Computed values

Hf2AuAl2 in No. 127; r2SCAN meta-GGA; average interband dielectric loss factor ε″ over the 800–2500 nm band 22
Ta2RuAu in No. 139; r2SCAN meta-GGA; average interband dielectric loss factor ε″ over the 800–2500 nm band 27